Computed values

| Compound | Symmetry | System | Method | Remark | Result |
|---|---|---|---|---|---|
| Mg2AuAg | Fm-3m, No. 225 | - | r²SCAN | without LO-TO splitting | highest Γ-point phonon frequency 256 1/cm |
| LaAg3Si2 | Cmmm, No. 65 | - | PET-MAD-S 1.6 (machine-learned potential) | - | mean atomic volume 19.5 Å^3/atom |
| magnesium germanium arsenide (MgGeAs2) | Pna2_1, No. 33 | - | PET-MAD-S 1.6 (machine-learned potential) | - | mean atomic volume 24.9 Å^3/atom |
| Cs2MgC2O6 | R-3m, No. 166 | - | HSE06+BSE | - | lowest direct exciton binding energy 1.467 eV; n(589 nm) with excitonic effects 1.673 |
| YCuZn | C2/m, No. 12 | - | GGA-PBEsol | - | lowest zone-center optical phonon frequency (negative if imaginary) 87.63 1/cm; electron-phonon interaction constant lambda 0.492; electron mean free path at 300 K 4.302 nm |
| dimanganese nitride (Mn2N) | P6_3/mmc, No. 194 | - | DFT-LDA | doubtful: it includes the strain energy of another functional's geometry | formation energy per atom -0.59 eV/atom |
| BaAl2Te2Se2 | Pnc2, No. 30 | - | PBE0 | - | calculated minimum direct band gap 3.821 eV |
| K3ClBr2 | P-3m1, No. 164 | P = 0.5 GPa | v2-sregTM | - | calculated band gap 4.69 eV |